Calculated properties

Task: estimate the PET-OMat-S (machine-learned potential) result for V3Ta2Al (P4/mmm) (on the lattice of V3W2Al).
Answer: C44 61.00 GPa, Voigt-Reuss-Hill Poisson ratio ν_VRH 0.359, polycrystalline P-wave velocity 5.307 km/s, polycrystalline transverse sound velocity 2.487 km/s and Debye temperature ΘD from the average sound velocity 340.6 K